Computed values

- KAuBr6 in P-1, Cs substituting for K, 1 in 4: HISS+SOC (remark: doubtful: it relaxed to a cell whose proportions differ from the given one's by over 8%) theoretical largest energy gap near the Fermi level 3.004 eV, theoretical energy gap between occupied and unoccupied states 3.004 eV
- CdZn3S3Te in Cm, #8, P incorporated on the S sublattice (P_S) (site 3 of 3), 1 in 12: PBEsol theoretical largest energy gap near the Fermi level 0.303 eV, theoretical energy gap between occupied and unoccupied states 0.000 eV
- Sr2ZnO3 in Pnma, #62, Cd incorporated on the Zn sublattice (Cd_Zn), 1 in 8: r2SCANh+SOC theoretical largest energy gap near the Fermi level 3.971 eV, theoretical energy gap between occupied and unoccupied states 3.971 eV
- InWO4F in C2/m, #12, neutral O vacancy (V_O) (site 1 of 3), 42-atom cell: DD-r2SCANH theoretical largest energy gap near the Fermi level 6.185 eV, theoretical energy gap between occupied and unoccupied states 6.185 eV
- TiV2MoO6 in R3, #146, Ta incorporated on the Ti sublattice (Ta_Ti), 1 in 4: r2SCAN+rVV10 (remark: doubtful) theoretical largest energy gap near the Fermi level 0.589 eV, theoretical energy gap between occupied and unoccupied states 0.000 eV
- GeS2 in I-42d, #122, Te incorporated on the S sublattice (Te_S), 1 in 32: PBEsol theoretical largest energy gap near the Fermi level 1.774 eV, theoretical energy gap between occupied and unoccupied states 1.774 eV [observed: undoped GeS2 (phase not stated): band gap 3.4 eV]
- Cs2TeI4 in I4/mmm, #139, neutral Cs vacancy (V_Cs), 28-atom cell: r2SCAN theoretical largest energy gap near the Fermi level 1.765 eV, theoretical energy gap between occupied and unoccupied states 0.000 eV
- CdZn2Se3 in I-4m2, #119, neutral Cd interstitial (Cd_i), 30-atom cell: HSE06 theoretical largest energy gap near the Fermi level 1.097 eV, theoretical energy gap between occupied and unoccupied states 0.974 eV
- RbAu2AsS4 in I222, #23: DD-r2SCANH theoretical largest energy gap near the Fermi level 2.657 eV, theoretical energy gap between occupied and unoccupied states 2.657 eV
- Bi4STe5 in P1, Se substituting for Te (site 5 of 5), 1 in 15: RS-DDH theoretical largest energy gap near the Fermi level 0.748 eV, theoretical energy gap between occupied and unoccupied states 0.748 eV
- TiAl2Cl8 in C2/c, #15, neutral Al vacancy (V_Al), 44-atom cell: DD-PBE0 (remark: doubtful) theoretical largest energy gap near the Fermi level 2.577 eV
- spinel Ni2GeO4, P incorporated on the O sublattice (P_O), 1 in 32: r2SCAN theoretical largest energy gap near the Fermi level 0.726 eV, theoretical energy gap between occupied and unoccupied states 0.000 eV